Simulation summary

Formula & Symmetry & System & Theory & Remark & Substitutional energy [eV] \\
\hline
BiZn₂Y₅ & I4/mcm & Zr_Y center (14-fold site), 1 in 20 & r2SCAN+SOC & doubtful: it includes the strain energy of another functional's geometry & 0.82 \\
Zn₂Sr₂As₃ & C2/m & Cd_Zn center (site 1 of 2), 1 in 12 & r²SCAN & - & 0.17 \\
TaNb4Cu4Si4 & I4/m & Fe substituting for Cu, 1 in 8 & SevenNet-l3i5 (machine-learned potential) & - & 0.30 \\
A15 PtV₃ & Pm3̄n & Fe_Pt center, 1 in 8 & PET-OMat-S (machine-learned potential) & - & 0.92 \\
Mg4AuSn & R-3m & Zn substituting for Mg (10-fold site), 1 in 16 & r²SCAN & - & 0.48 \\
LiLaGe2 & Pnma & Al substituting for Ge (4-fold site), 1 in 16 & r²SCAN & - & 0.69 \\
Y₂PTe & R3m & Zr_Y center (3-fold site), 1 in 14 & vdW-DF3-opt1 & doubtful: it includes the strain energy of another functional's geometry & 0.88 \\
In₃Sc₂YN₆ & Pmm2 & Zn_In center (site 1 of 3), 1 in 6 & optB86b-vdW & doubtful: it includes the strain energy of another functional's geometry & 1.02 \\
Al7N2As5 & Cm & Cd substituting for Al (site 4 of 4), 1 in 14 & PBEsol & doubtful: it relaxed to a cell whose proportions differ from the given one's by over 8% & 1.44 \\
L12 AuCu3 & Pm-3m & Be substituting for Au, 1 in 8 & r2SCAN+SOC & doubtful: it includes the strain energy of another functional's geometry & 0.60 \\
AgZn2GaSe4 & Pm & S substituting for Se (next to 1 Ga and 3 Zn), 1 in 16 & r²SCAN & - & -0.07 \\
TaSnS3Se & P3m1 & P substituting for S (site 2 of 3), 1 in 12 & rVV10 & doubtful & 1.76 \\